Simulation summary

1. PaHTe2 (#160): r2SCAN+SOC valence spin splitting 58 meV, conduction spin splitting 56 meV
2. Ag3SeF (#14): r2SCAN+SOC valence spin splitting 0.00 meV, valence spin splitting coefficient α 0.00 eV Å, conduction spin splitting 0.00 meV, conduction spin splitting coefficient α 0.00 eV Å
3. Pb2O2H2BrCl (#8): r2SCAN+SOC valence spin splitting 100 meV, conduction spin splitting 18 meV
4. Al2HgCaBr8 (#148): r2SCAN+SOC valence spin splitting 0.00 meV, valence spin splitting coefficient α 0.00 eV Å, conduction spin splitting 0.00 meV, conduction spin splitting coefficient α 0.00 eV Å
5. Nb2YO5N (#1): r2SCAN+SOC valence spin splitting 0.00 meV, conduction spin splitting 0.00 meV
6. C13H9Cl2N5O2S (#2): r2SCAN+SOC valence spin splitting 0.00 meV, valence spin splitting coefficient α 0.00 eV Å, conduction spin splitting 0.00 meV, conduction spin splitting coefficient α 0.00 eV Å
7. LaSeS (#14): r2SCAN+SOC valence spin splitting 0.00 meV, valence spin splitting coefficient α 0.00 eV Å, conduction spin splitting 0.00 meV, conduction spin splitting coefficient α 0.00 eV Å
8. BeFr2H4 (#62): r2SCAN+SOC valence spin splitting 0.00 meV, valence spin splitting coefficient α 0.00 eV Å, conduction spin splitting 0.00 meV, conduction spin splitting coefficient α 0.00 eV Å